Calculated properties

Compound; Functional; Remark; Thermochemical threshold energy at 0 K [eV]
dissociative electron attachment to gas-phase SnBr2I yielding SnBr2⁻ + I; PBE0-D3(BJ)//ωB97X-D3(BJ); not checked against measurements; -0.73